DFT results

I_Cl[0] in monoclinic ThRb2Cl2I4 [C2/m] (36-atom cell, from the pure elements) was studied in r²SCAN+rVV10 (remark: doubtful: it includes the strain energy of another functional's geometry), where its ΔE_f equals 0.99 eV.
Va_Mg[0] in tetragonal ZnLa4Mg [P4/mmm] (24-atom cell, from the pure elements) was studied in PET-OMat-S (machine-learned potential), where its ΔE_f equals 1.01 eV.
Va_O[0] (next to 1 Ta and 2 V) in tetragonal TaVO4 [I-4m2] (30-atom cell) was studied in SOGGA, where its DOS near E_F (about ±0.4 eV) equals 0.406 states/eV per atom, its spin polarization around the Fermi energy equals 78.33 %, its total magnetization of the cell equals 11.33 μB and its largest atomic spin magnetic moment equals 2.006 μB.
tetragonal SnNb8 [I4/mmm] was studied in PBEsol, where its cell volume per atom equals 17.9 A^3/atom.
Within r2SCAN, a vanadium atom occupying a Mo lattice site in trigonal molybdenum mononitride [P3m1] (1 in 18) is found to have a cell parameter a of 2.856 angstrom, a c-axis lattice parameter of 2.828 angstrom, a ⟨d_NN⟩ (dopant site, 6-fold coordination) of 2.129 angstrom and a lattice volume change on a per-atom basis of -0.835 %.
Within HSE06, Pt_Ni in trigonal NiCo2PdGe2 [P3m1] (1 in 6) (remark: doubtful) is found to have a total magnetization of the cell of 19.26 μB.
Within HSE06, Va_O[0] (site 4 of 6) in monoclinic NbTaSnO6 [Cm] (27-atom cell, from the pure elements) is found to have a ΔE_f of 4.79 eV.
A slab model of the (110) surface of AlCu4 (about 12 Å thick ({210} on the underlying cubic axes)) was studied in HSE06, where its calculated VBM–CBM gap equals 0.00 eV.